Simulation summary

At the r2SCAN level, Pt12Ga3Sb [P4/mmm] shows an average Bader charge of Pt of -0.34 e, an average Bader charge of Ga of 0.99 e and an average Bader charge of Sb of 1.10 e.

According to r2SCAN, Y3RuAl3Si2 [P-62m] has a reflectance at 450 nm of 51 %, a reflectance at 550 nm of 46 %, a reflectance at 633 nm of 47 % and a reflectance at 650 nm of 48 %.

At the HSE06 level, LiZnVF6 [P321] shows a theoretical energy gap of 3.69 eV.

According to r2SCAN shifted to the HSE06 gap + spin-orbit coupling, BiSbCl6 [P1] has a refractive index in the long-wavelength limit of 2.09, an electronic contribution to the dielectric constant of 4.36, a RI at 589 nm of 2.20, a birefringence in the long-wavelength limit of 0.176, a Δn at 589 nm of 0.246 and an Abbe's number of 11.

At the r2SCAN+rVV10 level, Sr2SnN [Cmcm] shows an absorption cross section per unit volume of a small sphere in water from 400 to 700 nm of 24 μm²/μm³ and an absorption cross section per unit volume of a small sphere in water from 700 to 1350 nm of 6.2 μm²/μm³.

According to r2SCAN, V4Mo3Ru [Pmmm] has a reflectance at 450 nm of 57 %, a reflectance at 550 nm of 60 %, a reflectance at 633 nm of 64 % and a reflectance at 650 nm of 64 %.

At the r2SCAN level, La2HfIr4Si3 [P-4m2] shows a density of states at the Fermi energy including spin-orbit interaction of 0.38 per eV per atom and a cohesive energy including spin-orbit coupling of 6.40 eV per atom.

According to r2SCAN+U+rVV10, CsMn2PuCl8 [R-3] has an energy above the convex hull of 94 meV per atom, a crystal density of 3.72 g/cc and a formation energy with SOC of -1.940 eV per atom.